With HSE06, we obtain for SrNiTi(PO4)3 (R3) a theoretical E_g of 1.1 eV.

With r2SCAN+U, we obtain for Ba2La2Cu2Ti2O11 (P4/mmm) a net magnetization of 0.0 μ_B/atom.